crystal & symmetry & case & method & near-Fermi-level density of states (DOS, window half-width ≈ 0.4 eV) [states/eV per atom] \\
\hline
Ni3Sn3Bi & Cm, No. 8 & copper substitutional on nickel (Cu_Ni) (next to 1 Bi, 3 Ni and 6 Sn), x_Cu = 16.7% & DFT (PBEsol) & 0.428 \\
rock-salt ZrC & - & neutral vacant zirconium site (Vac_Zr), 32-atom supercell & DFT (PBE) & 0.270 \\
W2TiMoSe8 & Pmm2, No. 25 & - & r2SCAN+rVV10 & 0.244 \\
ordered PdSi0.5Ge0.5 & Pmc21, No. 26 & aluminum substitutional on silicon (Al_Si), on 1 of 8 sublattice sites & r2SCAN meta-GGA & 0.246 \\
ordered In2.5Al0.5NSb2 & Pm, No. 6 & - & LAK & 0.133 \\
ZrNbN2 & P-6m2, No. 187 & neutral vacant niobium site (Vac_Nb), 36-atom supercell & DFT (PBEsol) & 0.363 \\
LaCu2Ge2 & I4/mmm & Al substituting for Ge, 1 in 10 & DFT (PBEsol) & 0.306 \\
TiNbAlC & P-3m1, No. 164 & neutral vacant titanium site (Vac_Ti), 32-atom supercell & r2SCAN meta-GGA & 0.486 \\